DFT results

The (100) surface of Ba3Cu2As4 [C2/m] (ending in As over Cu) was studied in r2SCAN+rVV10, where its electron work function equals 4.16 eV.
Ho2Pd2In(100) [P4/mbm, tetragonal] (top layer Pd, then Ho) was studied in r2SCAN, where its electron work function equals 3.73 eV.
Within r2SCAN, the (110) surface of Ca2RhPtZn [Imm2] (ending in Ca over RhPt) is found to have an electron work function of 2.47 eV.
indium bismuthide(0001) [P6_3mc, hexagonal] (top layer Bi, then In) was studied in r2SCAN+rVV10, where its electron work function equals 4.01 eV.
In the lab, VO2 (P21/c) shows a work function of 4.81 eV. Within r2SCAN, the (101) surface of rutile VO2 [P42/mnm] (ending in O over V) is found to have an electron work function of 5.17 eV.
Ge2Sb2S5(01-13) [P-3m1, trigonal] (top layer S, then Ge2Sb2S) was studied in r2SCAN+rVV10, where its electron work function equals 4.46 eV.
Within r2SCAN, the (10-10) surface of LaPt2B [P6222] (ending in half a plane of LaB over 2 Pt) is found to have an electron work function of 3.58 eV.
CaSi3(101) [I4/mmm, tetragonal] (top layer Ca, then 2 Si) was studied in r2SCAN, where its electron work function equals 3.23 eV.
Within r2SCAN, In3AlN4(001) [Cm, monoclinic] (top layer half a layer of In, then In and N) is found to have an electron work function of 4.64 eV.
Within r2SCAN, SrPdSi3(101) [I4mm, tetragonal] (top layer half a layer of Sr, then Si) is found to have an electron work function of 2.61 eV.
monoclinic bismuth manganite(110) [C2/c, monoclinic] (top layer O, then Bi, O and O) was studied in r2SCAN, where its electron work function equals 4.81 eV.
Pt5ZnAs(100) [P4/mmm, tetragonal] (top layer half a layer of Pt2Zn, then Pt3As) was studied in r2SCAN, where its electron work function equals 5.00 eV.
The (001) surface of Bi3TiO7 [C2221] (ending in Bi2O3 over 2 O) was studied in r2SCAN, where its electron work function equals 4.39 eV.
La2Pt3Al4Si2(010) [Cmmm, orthorhombic] (top layer La, then Si) was studied in r2SCAN, where its electron work function equals 2.18 eV.
Within r2SCAN, CaIrSn2(001) [Cmcm, orthorhombic] (top layer Sn, then CaIr) is found to have an electron work function of 4.07 eV.
Within r2SCAN, the (100) surface of Nb3Al2C [P4132] (ending in Nb over Al) is found to have an electron work function of 3.90 eV.
Cr2VTe4(001) [C2/m, monoclinic] (top layer Cr, then Te) was studied in r2SCAN, where its electron work function equals 3.99 eV.
LaNi3(10-11) [R-3m, rhombohedral] (top layer La, then Ni) was studied in r2SCAN, where its electron work function equals 2.65 eV.
TbFe4P12(211) [Im-3, cubic] (top layer P, then P and P) was studied in r2SCAN, where its electron work function equals 5.13 eV.
Y3Mg2Ir2PtZn(001) [Amm2, orthorhombic] (top layer 2 Mg, then Ir2Pt) was studied in r2SCAN, where its electron work function equals 3.59 eV.
Ta10Ga6C(0001) [P-31m, trigonal] (top layer Ta3Ga3, then Ta2C) was studied in r2SCAN, where its electron work function equals 4.49 eV.
Heusler Fe2TiSn(111) (top layer half a layer of Sn, then Fe) was studied in r2SCAN, where its electron work function equals 4.47 eV.
Within r2SCAN, Rh3Si4(001) [Pnma, orthorhombic] (top layer Si, then Rh (out of RhSi), half a layer of Rh, Si, Si, Si (out of RhSi), Rh and Si) is found to have an electron work function of 4.57 eV.
Within r2SCAN, the (100) surface of CrB4 [Pnnm] (ending in half a plane of Cr over B) is found to have an electron work function of 4.17 eV.
Within r2SCAN, TaNbGaC(10-11) [P6_3mc, hexagonal] (top layer Ga, then Nb and C) is found to have an electron work function of 4.16 eV.
Zr5Si3N(11-22) [P6_3/mcm, hexagonal] (top layer Si, then 2 Zr) was studied in r2SCAN, where its electron work function equals 3.52 eV.
skutterudite PrRu4Sb12(110) (top layer 2 Sb, then Sb) was studied in r2SCAN, where its electron work function equals 4.68 eV.
Within r2SCAN, HfZrZn6(10-11) [P-6m2, hexagonal] (top layer 2 Zn, then ZrZn) is found to have an electron work function of 4.28 eV.
LuAuSi(10-10) [P-6m2, hexagonal] (top layer Lu, then Si) was studied in r2SCAN, where its electron work function equals 2.72 eV.
The (10-11) surface of MnPd5 [P-62m] (ending in half a plane of Mn over Pd) was studied in r2SCAN, where its electron work function equals 4.51 eV.
α-pentatantalum trisilicide(110) (top layer Ta2Si2, then 2 Ta) was studied in r2SCAN, where its electron work function equals 4.38 eV.
The (10-10) surface of SrRhTeO6 [P312] (ending in half a plane of SrO2 over Rh) was studied in r2SCAN, where its electron work function equals 4.56 eV.